Task: estimate the r2SCAN+rVV10 result for a gain peak (mostly the O-H stretch of hydrogen-bonded OH bonded to Si; the lower in wavenumber of 2 such) in the infrared difference spectrum (after less before, reacting groups only, field normal to the surface, 20 cm-1 line width) of the step Ru(chd)(CO)3 → Ru(chd)(CO)2* + CO (chd = 1,3-cyclohexadiene) on Q³ α-cristobalite SiO2(101) surface (4.9 SiOH nm⁻²) (in-plane cell area of 1.6 nm²) (remark: not checked against measurements; the product may have lower forms).
Answer: infrared intensity gained (per cell, as that of one line of the same height) 150 km/mol